DFT results

Formula	Space group	Method	Volume per atom [Å³ per atom]
UIrAl	P-62m	DFT (r2SCAN)	19.0
Pb4TiO6	Cc	hybrid DFT (HSE06)	19.8
Cd$_2$TiO$_4$	Fd$\bar{3}$m	DFT (r2SCAN)	13.0
Mg$_7$Fe(O$_2$)$_8$	R$\bar{3}$	DFT (r2SCAN)	9.5
Ti3NbC4	R-3m	DFT (r2SCAN)	10.4
Y$_3$Pt	Pnma	DFT (PBEsol)	26.6
ZnTi6N4	Cmcm	r2SCAN+rVV10	11.2
Pd2AgBi	Fm-3m	r2SCAN+rVV10	17.9
Ca$_{16}$Zr$_{15}$VO$_{48}$	P$\bar{1}$	r2SCAN0	12.6
Cr$_8$SnMo$_7$F$_{48}$	R$\bar{3}$	r2SCAN+U	13.0
Ni2Cu3Ga8	Cmmm	DFT (r2SCAN)	14.5
Na$_2$ZnSnO$_4$	Pc	r2SCAN+rVV10	14.3
CaPrCrO4	Cmc21	r2SCAN+U	12.6
ScRhSi	Pnma	DFT (r2SCAN)	15.9
double perovskite La$_2$MgSnO$_6$	-	DFT (r2SCAN)	13.0
Fe$_5$Ir	Cmmm	DFT (r2SCAN)	12.4
Ca$_4$Se$_3$	R$\bar{3}$m	DFT (r2SCAN)	29.0
NiSn$_7$Ge$_{16}$O$_{48}$	C2	HSEsol	12.8
HgSnB4C16N16	P-3m1	HSE06+D3	16.9
CaZn$_2$F$_6$	Pbcn	r2SCAN+rVV10	12.0
CaNb$_{15}$N$_{16}$	Fmm2	DFT (r2SCAN)	10.8
ZrTiS6	Pm	HSE06+D3	18.6
Ca$_2$Ag$_3$Zn	Cm	revTPSS	21.9
YScO$_2$	R$\bar{3}$m	DFT (r2SCAN)	16.7
LaAsO3	P21/m	hybrid DFT (HSE06)	14.1
Sc$_9$Al$_3$O$_2$	P$\bar{3}$m1	DFT (PBEsol)	17.8
VMo$_2$C$_2$	R$\bar{3}$m	DFT (r2SCAN)	11.0
MgP$_2$	P2$_1$/c	DFT (r2SCAN)	23.1
NaSrHg	I4/mmm	r2SCAN+rVV10	32.3
GaAlO$_3$	R32	r2SCAN+rVV10	9.0
orthorhombic magnesium germanium nitride	Pna2$_1$	DFT (r2SCAN)	11.8
ordered Mg$_{0.25}$Hg$_{0.75}$S	I$\bar{4}$2m	hybrid DFT (HSE06)	25.1